Simulation summary

- NaFeP (P4/nmm), (101) surface, 9.8 Å film: WC (remark: doubtful: the result may owe much to the strain of another method's geometry) net spin moment 0.5 μB per atom
- (100)-oriented tetragonal VNi8 surface (I4/mmm), 11.1-Å-thick slab: r2SCAN (remark: doubtful) net spin moment 0.4 μB per atom
- (110)-oriented tetragonal MnAgAl2 surface (P4/mmm), 7.9-Å-thick slab: MS-B86bl net spin moment 0.8 μB per atom
- lacunar spinel V4GaSe8 (F-43m), (001) surface, 15.1 Å film: HSE06 net spin moment 0.5 μB per atom